Computed values

We ran revPBE on a (010) slab of Na2MnCl4 in No. 55 (12.0 Å thin film) and found that its ionization potential (IP) is 5.57 eV.